Simulation summary

gaseous InH2(iPr)⁺, doublet, cation of: dihydrido(isopropyl)indium by ωB97X-D3(BJ) → energy of zero-point vibrations 2.822 eV
gaseous IrCp(CO)(CNMe)⁺, doublet, cation of: carbonyl(cyclopentadienyl)(methyl isocyanide)iridium by ωB97X-D3(BJ) → energy of zero-point vibrations 3.882 eV
gaseous C5F12, name: perfluoropentane by ωB97X-D3(BJ) → energy of zero-point vibrations 1.838 eV
gaseous TaCl4⁺, singlet, cation of: tantalum tetrachloride by ωB97X-D3(BJ) → energy of zero-point vibrations 0.157 eV, lowest harmonic vibrational frequency 122 1/cm, highest normal-mode frequency (harmonic) 483 1/cm